We ran optB86b-vdW on r2SCAN geometries on Cr on Ti's site in TiAl3 [I4/mmm] (remark: not checked against measurements) and found that its defect formation energy of dissolved Cr, chemical potentials fixed by bulk Cr and bulk Ti is 1.19 eV. We ran PBE0-D3(BJ) on r2SCAN+rVV10 geometries on one triplet O2 molecule in glassy Y₂O₃ (most stable site in a single supercell, center 1.03 Å from the nearest unperturbed host atom, shortest guest–host distance d(O–Y) = 2.47 Å) (remark: not checked against measurements; a learned potential made the glass; bonds of the glass change; the search can miss sites where the gas takes an electron or reacts; the gas is partly an ion, which semilocal DFT favours; some of the gas's spin passes to the glass; another electronic state may be lower) and found that its dissolution energy (referenced to the free gas, negative if favorable) is 0.74 eV.